Computed values

clean W(110), band of the C-H stretch of CH3 bonded to Si and W (the lower in wavenumber of 2 such; 2 modes per cell) at the reacting site after the step SiMe3(NMe2) → SiMe3* + NMe2*, 1.1 nm² surface cell by r2SCAN+rVV10 (remark: such values missed their lab check in r2SCAN+rVV10; the product may have lower forms) -> harmonic band position averaged over modes with intensities as weights 2578 1/cm, Morse-estimated fundamental ν_01 2446 1/cm, harmonic frequency with H replaced by D 1884 1/cm
amorphous oxide with a metal composition of In:Ga:Zn = 1:2:1, O atom (neighbours Ga at 1.81 Å (which has 4 O), Zn at 1.95 Å (4 O), In at 2.19 Å (6 O)), pristine structure from quench run 7, 1 eV line broadening, absolute energy scale set by the measured peak of ZnO by LAK with a full core hole on r2SCAN geometries (remark: not checked against measurements; a learned potential made the glass) -> oxygen K-edge photoabsorption cross section at peak 1 of 4 0.90 Mb, O K-edge XAS peak cross-section (peak 2 of 4) 1.19 Mb, σ_peak (O K-edge XAS, peak 3 of 4) 0.33 Mb, O K-edge NEXAFS peak height (absolute cross section, 4th of 4 peaks) 0.37 Mb
interstitial H near the interface of Al2O3 on Ge(001), 0.2 Å into the Ge from interface 1, the upper (001) face of Ge against Al2O3, bonded to 1 O at charge +1, bonded to 1 Ge at charge -1 by hybrid DFT (HSE06) (remark: one site in one model; a metastable level; not converged with the cell's size; this method missed its lab check) -> thermodynamic transition level ε(0/-1) relative to the Ge valence band maximum 0.05 eV, distance of the (0/-1) trap level below E_C of Ge 0.62 eV, defect level (0/-1) above E_V of a-Al2O3 2.33 eV, (0/-1) charge transition level below the CBM of amorphous Al2O3 3.11 eV
CaF2 (space group Fm-3m), Co_i by hybrid DFT (HSE06) (remark: a lower state may be missing; this method missed its lab check on levels) -> zero-phonon line (ZPL) for hole capture at q = +1 5.38 eV, E_rel (h⁺ capture at q = +1) 1.80 eV, avg. phonon energy (h⁺ capture at q = +1) 49 meV, lower bound on the electron–phonon coupling strength (Huang–Rhys S) for hole capture at defect charge +1 36.5, classical activation energy for non-radiative capture of a hole by the defect with charge +1 1.77 eV, luminescence band maximum for radiative capture of a hole by the defect with charge +1 3.57 eV
a free-standing (001) film of 6 cation layers cut from polar orthorhombic (Pca21) Hf0.5Zr0.5O2, polar axis c, Hf and Zr in alternate planes, 1×2 cell, with 2 × (OH⁻ added on the positive face and H⁺ added on the negative face), doped with 1 Mg for Hf and 1 O vacancy per 53 Å² cell, dopants in the outermost cation layer at the polarization's positive face by PBEsol on r2SCAN+rVV10 geometries (remark: not checked against measurements) -> Mg solution energy with rocksalt MgO as source and monoclinic HfO2 as sink 0.259 eV per Mg
Ti (space group P63/mmc), La on Ti's site at the top of the slip by 1/3[-12-10] on (10-10) by DFT (r2SCAN) (remark: this method probably overstates the magnetism) -> nearest-neighbour distance of La at the site closest to the fault plane 2.685 Å, shortest bond length of La in the bulk-like region away from the fault 2.998 Å
cubic Y2O3, Co_Y, Y site with O coordination number 6 and average bond distance 2.28 Å, supercell moment 4 μB for charge 0, 3 μB for charge -1 by DFT (r2SCAN) (remark: the carrier changes its orbital on the way; a real capture probably passes through an excited state; such barriers missed their lab check, and real ones can be far lower) -> classical thermal barrier for electron capture from the 1D configuration-coordinate model, starting charge state 0 0.91 eV, electron capture barrier from Marcus theory (initial charge state 0) 0.93 eV
fluorinated (-111) face of monoclinic-phase HfO2 carrying 18.3 fluorine atoms per square nanometer, intact adsorbed ZrCp(NMe2)3, θ = 0.76 nm⁻² by r2SCAN on r2SCAN+rVV10 geometries (remark: the surface is metastable, as it has a lower form; partly dissociated, with a bond stretched by over 18%; a bond of the surface opens) -> ΔE_vac (adsorbate-covered minus adsorbate-free surface) -2.07 eV
the aqueous equilibrium [Sn(HSO4)(H2O)4]⁺ ⇌ [Sn(SO4)(H2O)3] + H2O + H⁺, ligand, in any protonation state: sulfate by ωB97M-V/SMD//B3LYP-D4 with 12 explicit outer waters (remark: this method missed its lab check; the method's mean absolute error on like measurements is 1.6 log units) -> acid ionization constant (pK_a) at 25 °C -2.2, Δ_rG° at 25 °C -12.7 kJ mol⁻¹
Si-terminated RhSi(011) (MnP type) with subsurface interstitial S, axes b < a < c, 1.3 S atoms/nm², most stable site 2.15 to 4.3 Å deep by BEEF-vdW on rescaled rev-vdW-DF2 geometries (remark: the same calculation in rev-vdW-DF2 missed its lab check on pure metals; a whole plane shifted sideways, so it may depend on the slab's size) -> absorption energy (S referenced to gas-phase H2S − H2, negative = exothermic) 3.03 eV, relative energy (on-surface sulfur taken as zero) 3.87 eV
a free-standing (100) film of 6 cation layers cut from α-PbO2-type (Pbcn) TiO2, indexed on a 4.5 × 5.5 × 4.9 Å cell, with 1 HF taken up on each face per 27 Å² cell by r2SCAN+rVV10 (remark: not checked against measurements) -> surface energy (mean of both faces, relative to the crystal and free HF at 0 K) 0.47 J/m², average adsorption energy E_ads per HF molecule, referenced to the clean slab (negative if favourable) -2.101 eV
monoclinic ZrO2 (space group P2_1/c), Ag_Zr, total magnetic moment 1 μB for q = -2 and 0 μB for q = -3 by DD-r2SCAN -> generalised configuration coordinate offset ΔQ between the -2 and -3 charge states 4.64 amu^½ Å, maximum atomic displacement between charge states -2 and -3 0.41 Å
Pd2Si (space group P-62m), Zr_Pd, lowest of the nonequivalent sites, elemental-reference or zero-vacancy-energy bounds for the rich limits, equilibrium with other compounds disregarded by RPBE on r2SCAN geometries (remark: not checked against measurements; the whole cell distorts, so it may depend on the cell's size) -> Zr impurity formation energy in the Pd-rich limit, referenced to bulk Zr -0.33 eV, Zr impurity formation energy in the Si-rich limit, referenced to bulk Zr -1.32 eV
anatase TiO2 with boron replacing 3 of the titanium atoms and 1 boron interstitial in every 16 formula units, most stable arrangement identified, cell fully relaxed at 0 GPa by DFT-PBEsol (remark: the same calculation in r2SCAN+rVV10 missed its lab check; the rutile cell can't hold a distortion that may lower it; these methods wrongly put other TiO2 phases below rutile) -> relative energy (rutile = 0) 9.4 meV per formula unit
bare Cu2O(111), C atom (in C13H17HfO; bonded to 3 C and Hf; one of 2 alike) of reacted Hf(MeCp)2Me(OMe) (split into C13H17HfO (on O) and CH3 (on Cu)), coverage 0.81 per nm² by HSE06 ΔSCF on r2SCAN+rVV10 geometries (remark: its lab check passed, but had no case like this; another termination may be more stable; the surface is metastable, as it has a lower form; includes a rearrangement of the slab; other products may be lower; less sure, as electrons probably drifted into a level that the hole pulls down) -> E_B(C 1s) (adsorbate-free surface E_vac = 0, calibrated to one experimental line) 290.20 eV
AlN(0001) surface with 3/4 of the topmost Al atoms terminated by OH and the remaining 1/4 by H2O, surface O atom (bonded to H and Al; accepting an H bond from N, donating an H bond to O; level with the adsorbate-free surface's top heavy atom) beside reacted HNMe2 (turned into C2H8N (with H from the slab, with no bond to the surface)), θ = 1.00 nm⁻² by HSE06 ΔSCF on r2SCAN+rVV10 geometries (remark: its lab check passed, but had no case like this; the slab has an unscreened polarization field; the surface is metastable, as it has a lower form; the slab's own field lowers the top's lines by roughly 0.55 eV against the substrate's; other products may be lower) -> E_B(O 1s) (adsorbate-free surface E_vac = 0, calibrated to one experimental line) 536.01 eV
atomic O adsorbate on Si-terminated tetragonal MoSi2(112) with a preadsorbed CO density of 9.7 per nm², supercell area of 1.24 nm² by rev-vdW-DF2 (remark: the surface itself rearranges; an adsorbed state may be short-lived; the layer has a lower arrangement that the search missed; may include a further rebuilding of the surface) -> shortest O–Si bond length between adsorbate and surface 1.70 Å
(101)-oriented α-cristobalite SiO2 with a single-silanol surface concentration of 4.9 × 10¹⁴ cm⁻², C atom (in C4H12NO3Si; bonded to 3 H and N; one of 2 alike) of the adsorbed product of the step O-SiMe2(NMe2)* + O3 → O-SiMe(NMe2)(OOOMe)* (earlier: SiMe2(NMe2)2 binds at O-H and loses NMe2 as HNMe2), θ = 0.61 nm⁻² by r2SCAN ΔSCF on r2SCAN+rVV10 geometries (remark: not checked against measurements; the product may have lower forms) -> C 1s CLS (ref.: C bonded to 3 H and 1 N in BDMADMS gas) 0.03 eV, initial-state contribution to the C 1s core-level shift relative to C bonded to 3 H and N in gas-phase SiMe2(NMe2)2 0.64 eV, screening contribution to ΔBE(C 1s) relative to C bonded to 3 H and N in gaseous (CH3)2Si[N(CH3)2]2 -0.61 eV
the reaction CH3CH2I* → CH3CHI* + H* on Mo(110) precovered with 2.3 (EtCp) per nm², 1.75 nm² cell by rev-vdW-DF2 (remark: a reactant or product has no intact minimum; further bonds break past the saddle) -> d_TS(C-H), breaking bond 1.53 Å, imaginary frequency of the transition state (magnitude, rigid slab) 1051 1/cm, net Bader charge of the adsorbate at the transition state -0.51 e, ΔZPE‡ (forward) -0.16 eV
TiSi2 (space group Cmcm), B_i, B in its ground-state site, adjacent to 3 Si and 2 Ti, alpha-rhombohedral boron as the reference state by PBEsol on rescaled r2SCAN geometries (remark: not checked against measurements) -> solution energy E_sol excluding zero-point energy 2.29 eV
amorphous La2Si2O7, one N2 molecule, at one cell's bottleneck, centred 1.9 Å from the nearest atom of the undisturbed glass, closest contact N to O 2.39 Å, at the transition state by r2SCAN+rVV10 (remark: a learned potential made the glass; bonds of the glass change; what the saddle joins is unconfirmed; a lower path may be missing; the top is approximate, as no saddle converged) -> harmonic wavenumber ν̃ of the highest-frequency guest mode in a rigid glass matrix 2350 1/cm, rigid-host harmonic frequency ω of guest mode 2 (in descending order of frequency) 370 1/cm, 3rd highest harmonic frequency of the guest (host atoms fixed) 360 1/cm, 4th highest harmonic eigenfrequency of the guest with the glass immobilised 340 1/cm, 5th highest harmonic eigenfrequency of the guest with the glass immobilised 300 1/cm
amorphous indium gallium oxide with an atomic In:Ga ratio of 1:5, O atom (bonded to 3 Ga; 3.16 Å from the defect) (the higher in coupling of 2 such) at interstitial H (charge -1; as a hydroxyl; nearest metals Ga at 2.3 Å, Ga at 2.8 Å, Ga at 2.8 Å, Ga at 2.8 Å and Ga at 3.2 Å) by DFT (r2SCAN) (remark: such values missed their lab check; a learned potential made the glass; the structure isn't a minimum in HSE06; metals trap two of the electrons, and in HSE06 such forms are almost never as stable as charge +1) -> electric quadrupole coupling constant C_Q of the O-17 nucleus 5.39 MHz, quadrupole asymmetry parameter η 0.23
diamond (C), (V_C + Be_C) complex, charge -3, spin 1/2, about Cs symmetry, nucleus: C with 4 C at 1.49 to 1.55 Å, 1.49 Å from the atom with the most spin, mean of 2 alike by r2SCAN on HSE06 geometries -> net unpaired spin inside the atomic Voronoi polyhedron -0.005 electrons
O_i near the a-HfO2/a-Al2O3 interface, 0.9 Å into the amorphous Al2O3 from interface 2, bonded to 2 O in charge +2 and to 2 Al + 2 Hf in charge -2, E_F at the VBM of amorphous HfO2, vs. O2 molecules by DFT (r2SCAN) (remark: one site in one model; the defect moves or rebonds away from this site; not converged with the cell's size; not checked against measurements) -> formation energy of the defect with charge q = 0 1.00 eV, formation energy of the defect with charge q = -2 2.67 eV